DFT results

niobium diarsenide (#139) | vdW-DF-cx (remark: doubtful: it includes the strain energy of another functional's geometry) | formation energy: -0.43 eV/atom
ScInN2 (#129) | GGA-PBE | formation energy: -0.75 eV/atom
ThRu2Ge2 (I4/mmm) | DFT-LDA | formation energy: -0.71 eV/atom
YScAl2N4 (#166) | GGA-PBEsol | formation energy: -1.52 eV/atom
TaWS2Se2 (#156) | PBE+D3(BJ) | formation energy: -0.85 eV/atom
FeNiC2O6 (#148) | RPBE (remark: not the ground state; doubtful: it includes the strain energy of another functional's geometry) | formation energy: -1.12 eV/atom
SbBAs2 (#156) | SCAN (remark: doubtful: it includes the strain energy of another functional's geometry) | formation energy: 0.35 eV/atom
HoMn6S8 (#1) | GGA-PBE | formation energy: -1.02 eV/atom
BaTaS3 (#194) | GGA-PBEsol | formation energy: -1.58 eV/atom
WMoSe2Te2 (P21/m) | DFT-LDA (remark: doubtful: it includes the strain energy of another functional's geometry) | formation energy: -0.36 eV/atom
SrBi2SnO6 (#155) | LAK (remark: doubtful: it includes the strain energy of another functional's geometry) | formation energy: -1.65 eV/atom
ThGeTe (#139) | GGA-PBEsol | formation energy: -1.03 eV/atom
Ni2MnTl (#225) | GGA-PBEsol (remark: doubtful: it includes the strain energy of another functional's geometry) | formation energy: 0.17 eV/atom
MgCdSnGeO6 (#146) | r²SCAN | formation energy: -1.96 eV/atom
ScAl3N4 (#8) | PET-MAD-S 1.6 (machine-learned potential) | formation energy: -1.64 eV/atom
HfZrTiO6 (#156) | r²SCAN | formation energy: -3.55 eV/atom
CuMn4FeS8 (#216) | GGA-PBEsol | formation energy: -0.61 eV/atom
LaLuY2O6 (#121) | SevenNet-l3i5 (machine-learned potential) | formation energy: -3.18 eV/atom
In2AlSb3 (#156) | r²SCAN | formation energy: -0.24 eV/atom
Ag2CoIn3Sn2 (#6) | GGA-PBE | formation energy: 0.09 eV/atom
Ga5P2As2Sb (I-4m2) | PET-OMAD-S+D3(BJ) (machine-learned potential) | formation energy: -0.25 eV/atom
Hf2ZrN2 (#160) | RPBE (remark: doubtful: it includes the strain energy of another functional's geometry) | formation energy: -1.32 eV/atom
MgGe3Zn2O6 (#156) | SevenNet-0 (machine-learned potential) | formation energy: -1.33 eV/atom
WMoC (#119) | GGA-PBEsol | formation energy: -0.09 eV/atom
LiNbO3-type lithium tantalate | WC | formation energy: -2.76 eV/atom; vs lab value: formation enthalpy -1419.2 kJ/mol, or -2.9418 eV/atom (hexagonal, 298 K)
Ti2VTa2C5 (#166) | PET-OMAD-S (machine-learned potential) | formation energy: -0.78 eV/atom
W5SnSi9 (#42) | PET-OMat-S (machine-learned potential) | formation energy: -0.18 eV/atom
TaNbP2 (#44), Imm2 chemical order, 33% hetero-pairs | GGA-PBE | formation energy: -0.99 eV/atom
Sr3MgHF7 (#38) | GGA-PBE (remark: doubtful: it includes the strain energy of another functional's geometry) | formation energy: -3.31 eV/atom
WMoO6 (#139) | GGA-PBEsol | formation energy: -2.04 eV/atom
WSiC2 (#156) | r²SCAN (remark: doubtful: it includes the strain energy of another functional's geometry) | formation energy: 0.16 eV/atom
NaLaZr2O6 (#123) | MACE-MPA-0 (machine-learned potential) | formation energy: -3.25 eV/atom